Simulation summary

When an In atom (bonded to 6 O; 3.38 Å from the defect) at an O vacancy holding two H (charge 0; as two H on metals; the missing O was bonded to 1 In, 1 Ga and 2 Zn; nearest metals Ga at 1.9 Å, Zn at 2.1 Å, Zn at 3.1 Å, In at 3.3 Å and In at 3.4 Å) in melt-quenched amorphous InGaZnO4 (quench rate 270 K/ps) is calculated with r2SCAN meta-GGA (remark: not checked against measurements; a learned potential made the glass; includes a lasting rearrangement of the glass; with the core hole its sign may differ), the In 1s BE shift (initial state only) vs. mean In BE of the defect-free film is 0.21 eV and the In 1s binding energy shift without final-state effects, relative to the same atom in the absence of the defect is 0.07 eV.

We ran r2SCAN meta-GGA on an In atom (bonded to 6 O; 2.99 Å from the defect) at interstitial H (charge -1; as a hydroxyl; nearest metals In at 2.5 Å, In at 2.7 Å, Zn at 2.7 Å, In at 2.8 Å and Ga at 3.0 Å) in amorphous In-Ga-Zn-O (In:Ga:Zn = 2:1:1) (remark: not checked against measurements; a learned potential made the glass; metals trap two of the electrons, and in HSE06 such forms are almost never as stable as charge +1; includes a lasting rearrangement of the glass; without the cell's charged background, about 0.2 eV higher per unit of positive charge; with the core hole its sign may differ) and found that its In 1s BE shift (initial state only) vs. mean In BE of the defect-free film is -0.12 eV and its In 1s binding energy shift without final-state effects, relative to the same atom in the absence of the defect is 0.13 eV.

We ran r2SCAN meta-GGA on an In atom (bonded to 5 O; 3.60 Å from the defect) at interstitial H (charge -1; as H on metal; nearest metals Zn at 1.6 Å, Zn at 1.7 Å, In at 2.6 Å, In at 2.7 Å and In at 3.5 Å) in amorphous In-Ga-Zn-O (In:Ga:Zn = 3:1:1) (remark: not checked against measurements; a learned potential made the glass; usually not the lowest form at this charge; includes a lasting rearrangement of the glass; without the cell's charged background, about 0.2 eV higher per unit of positive charge; with the core hole its sign may differ) and found that its In 1s BE shift (initial state only) vs. mean In BE of the defect-free film is 0.32 eV and its In 1s binding energy shift without final-state effects, relative to the same atom in the absence of the defect is -0.04 eV.

When an In atom (with a share of the trapped electrons; neighbours O at 2.10, 2.33, 2.44 and 2.46 Å; nearest metal Zn at 2.66 Å; 3.22 Å from the defect) at interstitial H (charge -1; as a hydroxyl; nearest metals In at 2.5 Å, Zn at 2.5 Å, In at 2.9 Å, Zn at 3.0 Å and In at 3.2 Å) in amorphous In-Ga-Zn-O (In:Ga:Zn = 2:2:1) is calculated with r2SCAN meta-GGA (remark: not checked against measurements; a learned potential made the glass; metals trap two of the electrons, and in HSE06 such forms are almost never as stable as charge +1; includes a lasting rearrangement of the glass; without the cell's charged background, about 0.2 eV higher per unit of positive charge; with the core hole its sign may differ), the In 1s BE shift (initial state only) vs. mean In BE of the defect-free film is 0.11 eV and the In 1s binding energy shift without final-state effects, relative to the same atom in the absence of the defect is -0.05 eV.

When an In atom (bonded to 5 O and 1 H; to 6 O without the defect; 2.01 Å from the defect) at an O vacancy holding two H (charge +2; as one H on metal and a hydroxyl; the missing O was bonded to 2 In and 2 Zn; nearest metals In at 2.2 Å, In at 2.6 Å, Zn at 2.7 Å, Zn at 3.0 Å and In at 3.8 Å) in amorphous In-Ga-Zn-O (In:Ga:Zn = 2:1:2) is calculated with r2SCAN meta-GGA (remark: not checked against measurements; a learned potential made the glass; the structure isn't a minimum in HSE06; without the cell's charged background, about 0.2 eV higher per unit of positive charge; with the core hole its sign may differ), the In 1s BE shift (initial state only) vs. mean In BE of the defect-free film is 0.17 eV and the In 1s binding energy shift without final-state effects, relative to the same atom in the absence of the defect is 0.33 eV.

When an In atom (bonded to 5 O; to 6 O without the defect; 3.17 Å from the defect) at an O vacancy (charge +2; the missing O was bonded to 3 In; nearest metals In at 2.3 Å, In at 2.3 Å, In at 2.5 Å, In at 3.1 Å and In at 3.2 Å) in amorphous In-Ga-Zn oxide (In:Ga:Zn = 10:1:1) is calculated with r2SCAN meta-GGA (remark: not checked against measurements; a learned potential made the glass; without the cell's charged background, about 0.2 eV higher per unit of positive charge; with the core hole its sign may differ), the In 1s BE shift (initial state only) vs. mean In BE of the defect-free film is -0.11 eV and the In 1s binding energy shift without final-state effects, relative to the same atom in the absence of the defect is -0.12 eV.

When an In atom (bonded to 6 O; 2.85 Å from the defect) at interstitial H (charge +1; as a hydroxyl; nearest metals In at 2.7 Å, Ga at 2.7 Å, In at 2.7 Å, Ga at 2.8 Å and In at 2.9 Å) in amorphous In-Ga oxide (In:Ga = 1:1) is calculated with r2SCAN meta-GGA (remark: not checked against measurements; a learned potential made the glass; includes a lasting rearrangement of the glass; without the cell's charged background, about 0.2 eV higher per unit of positive charge; with the core hole its sign may differ), the In 1s BE shift (initial state only) vs. mean In BE of the defect-free film is 0.16 eV and the In 1s binding energy shift without final-state effects, relative to the same atom in the absence of the defect is 0.30 eV.

We ran r2SCAN meta-GGA on an In atom (bonded to 5 O; 3.86 Å from the defect) at an O vacancy holding one H (charge -1; as H on metal; the missing O was bonded to 3 In; nearest metals In at 2.1 Å, In at 2.4 Å, In at 2.5 Å, In at 3.2 Å and In at 3.6 Å) in amorphous-phase In2O3 (remark: not checked against measurements; a learned potential made the glass; it may ionize in a larger cell; metals trap two of the electrons, and in HSE06 such forms are almost never as stable as charge +1; includes a lasting rearrangement of the glass; without the cell's charged background, about 0.2 eV higher per unit of positive charge; with the core hole its sign may differ) and found that its In 1s BE shift (initial state only) vs. mean In BE of the defect-free film is 0.22 eV and its In 1s binding energy shift without final-state effects, relative to the same atom in the absence of the defect is -0.03 eV.

We ran r2SCAN meta-GGA on an In atom (bonded to 5 O; 3.09 Å from the defect) at interstitial H (charge -1; as H on metal; nearest metals In at 1.7 Å, In at 3.1 Å, In at 3.3 Å, Ga at 3.6 Å and Zn at 3.7 Å) in amorphous In-Ga-Zn oxide (In:Ga:Zn = 3:1:2) (remark: not checked against measurements; a learned potential made the glass; usually not the lowest form at this charge; without the cell's charged background, about 0.2 eV higher per unit of positive charge; with the core hole its sign may differ) and found that its In 1s BE shift (initial state only) vs. mean In BE of the defect-free film is 0.32 eV and its In 1s binding energy shift without final-state effects, relative to the same atom in the absence of the defect is -0.04 eV.

When an In atom (bonded to 6 O; 3.98 Å from the defect) at an O vacancy (charge +2; the missing O was bonded to 2 In and 1 Ga; nearest metals Ga at 2.0 Å, In at 2.0 Å, In at 2.9 Å, In at 3.4 Å and Ga at 3.5 Å) in amorphous In-Ga-Zn oxide (In:Ga:Zn = 1:2:1) is calculated with r2SCAN meta-GGA (remark: not checked against measurements; a learned potential made the glass; includes a lasting rearrangement of the glass; without the cell's charged background, about 0.2 eV higher per unit of positive charge; with the core hole its sign may differ), the In 1s BE shift (initial state only) vs. mean In BE of the defect-free film is -0.28 eV and the In 1s binding energy shift without final-state effects, relative to the same atom in the absence of the defect is -0.16 eV.

We ran r2SCAN meta-GGA on an In atom (bonded to 4 O and 1 H; to 6 O without the defect; 1.90 Å from the defect) at interstitial H (charge -1; as H on metal; nearest metals Zn at 1.6 Å, In at 1.9 Å, In at 2.9 Å, Zn at 3.1 Å and In at 3.5 Å) in amorphous InZnO_x (In/Zn = 5/1) (remark: not checked against measurements; a learned potential made the glass; usually not the lowest form at this charge; without the cell's charged background, about 0.2 eV higher per unit of positive charge; with the core hole its sign may differ) and found that its In 1s BE shift (initial state only) vs. mean In BE of the defect-free film is 0.29 eV and its In 1s binding energy shift without final-state effects, relative to the same atom in the absence of the defect is -0.06 eV.

When an In atom (bonded to 6 O; to 5 O without the defect; 2.75 Å from the defect) at interstitial H (charge -1; as a hydroxyl; nearest metals Zn at 2.4 Å, Zn at 2.5 Å, Zn at 2.5 Å, Ga at 2.7 Å and In at 2.8 Å) in amorphous In-Ga-Zn-O (In:Ga:Zn = 5:1:6) is calculated with r2SCAN meta-GGA (remark: not checked against measurements; a learned potential made the glass; it may ionize in a larger cell; metals trap two of the electrons, and in HSE06 such forms are almost never as stable as charge +1; includes a lasting rearrangement of the glass; without the cell's charged background, about 0.2 eV higher per unit of positive charge; with the core hole its sign may differ), the In 1s BE shift (initial state only) vs. mean In BE of the defect-free film is 0.13 eV and the In 1s binding energy shift without final-state effects, relative to the same atom in the absence of the defect is -0.16 eV.

We ran r2SCAN meta-GGA on an In atom (bonded to 6 O; 3.72 Å from the defect) at an O vacancy holding one H (charge -1; as H on metal; the missing O was bonded to 2 In, 1 Ga and 1 Zn; nearest metals Zn at 1.8 Å, In at 1.8 Å, Zn at 2.5 Å, In at 2.7 Å and In at 3.5 Å) in amorphous In-Ga-Zn oxide (In:Ga:Zn = 4:1:1) (remark: not checked against measurements; a learned potential made the glass; it may ionize in a larger cell; metals trap two of the electrons, and in HSE06 such forms are almost never as stable as charge +1; without the cell's charged background, about 0.2 eV higher per unit of positive charge; with the core hole its sign may differ) and found that its In 1s BE shift (initial state only) vs. mean In BE of the defect-free film is -0.16 eV and its In 1s binding energy shift without final-state effects, relative to the same atom in the absence of the defect is 0.07 eV.